First-principles data

compound  symmetry  case  functional  remark  result
OH-terminated amorphous SiO2 (4.1 OH/nm²)  -  reaction O-H* + O-AlMe2* → (O)2AlMe* + CH4 (later ligand exchange; following O-H* + AlMe3 → O-AlMe2* + CH4; the grafted Al is bonded to one O and one OH of the surface), A = 1.45 nm² per surface cell  transition-state theory on HSE06-D3(BJ)//r2SCAN+rVV10  r2SCAN+rVV10 missed its lab check on barriers; a higher saddle may lie on the way; one patch of a glass that a learned potential made  log10 of the rate constant in s⁻¹ at 100 °C 5.2; log10 of the rate constant in s⁻¹ at 200 °C 6.7; log10 of the rate constant in s⁻¹ at 300 °C 7.7; log10 of the rate constant in s⁻¹ at 400 °C 8.4
unsupported 5-cation-layer HfO2 (101) slab cleaved from the tetragonal P42/nmc phase  -  indexed with a = 3.6 Å, b = 3.6 Å, c = 5.2 Å, (2×1) surface cell, unpassivated  r2SCAN+rVV10  not checked against measurements; the k-mesh can miss a band edge  IP (average of both sides) 7.16 eV; electron affinity averaged over both surfaces 2.38 eV; calculated VBM–CBM gap (counting any surface states) 4.77 eV
Sn-alloyed anatase TiO2 with 1 Sn on the Ti sublattice per 8 formula units  -  epitaxial (001) film, 0% in-plane biaxial strain, P-42m symmetry  r2SCAN+rVV10  not checked against measurements  calculated VBM–CBM gap 2.58 eV
Au adatom on Pt(111)  -  -  DFT (PBEsol)  the same calculation in r2SCAN+rVV10 missed its lab check on barriers  adatom migration barrier for hopping in the most favourable direction 0.208 eV
ordered Hf0.5Zr0.5O2  Pc, no. 7  Fe in an interstitial position (Fe_i), chemically ordered alloy, most stable configuration on the diffusion path  DFT (r2SCAN)  a rival form or path lies close; the supercell may bias an open shell's anisotropy; not checked against measurements  lowest principal value of the defect elastic dipole, q = +3, Fermi energy at the valence-band maximum (expansion positive) 12.4 eV; intermediate principal value of the elastic dipole tensor (positive = expansive) for charge state +3, Fermi level at the VBM 15.3 eV; largest principal value of the elastic dipole tensor in charge state +3 with the Fermi level at the VBM (positive for lattice expansion) 34.7 eV
surface reaction BCl2_ads → BCl_ads + Cl_ads on single-crystal Ni(111)  -  -  harmonic transition-state theory on RPBE//rev-vdW-DF2  -  200 °C forward rate constant, log10(k/s⁻¹) 11.2; 300 °C forward rate constant, log10(k/s⁻¹) 11.4; 400 °C forward rate constant, log10(k/s⁻¹) 11.5; log₁₀(k_−1/s⁻¹), reverse step, per site with θ = 1 for each reacting adsorbate, T = 300 °C 3.9
surface reaction CCHCHCHO_ads → CCHCCHO_ads + H_ads on single-crystal Mo(321)  -  -  harmonic transition-state theory on rev-vdW-DF2  this method missed its lab check on barriers  200 °C forward rate constant, log10(k/s⁻¹) 9.0; 300 °C forward rate constant, log10(k/s⁻¹) 9.8; 400 °C forward rate constant, log10(k/s⁻¹) 10.3; log₁₀(k_−1/s⁻¹), reverse step, per site with θ = 1 for each reacting adsorbate, T = 300 °C 4.7
gas-phase dissociative electron attachment e⁻ + InCp → In⁻ + Cp  -  -  B2GP-PLYP-D3(BJ)//ωB97X-D3(BJ)  not checked against measurements; an atom's spin-orbit lowering may be too small  thermodynamic energy threshold E_thr at 0 K 3.11 eV